Calculated properties

DFT (r2SCAN) run on Ag2In2S5Zn in Cm, No. 8 finished: lowest energy change on exchanging the positions of two dissimilar atoms = 0.05 eV